DFT results

## Al4Zr2C5 (R-3m), Bi substituting for Al (site 1 of 2), 1 in 12
HSE06 hybrid DFT results
remark: doubtful: it includes the strain energy of another functional's geometry
substitution energy: 3.77 eV

## CuGa$_4$Al (I4/mcm, no. 140), Ge$_{Al}$, 1 in 4
DFT (PBEsol) results
substitution energy: 0.43 eV

## Y$_2$Ir$_3$Rh (R$\bar{3}$m, no. 166), Co$_{Rh}$, 1 in 4
DFT-LDA results
remark: doubtful: it includes the strain energy of another functional's geometry
substitution energy: 0.50 eV

## Ta$_3$Mn (Pm$\bar{3}$n, no. 223), Nb$_{Ta}$, 1 in 24
BEEF-vdW results
remark: doubtful: it includes the strain energy of another functional's geometry
substitution energy: 0.01 eV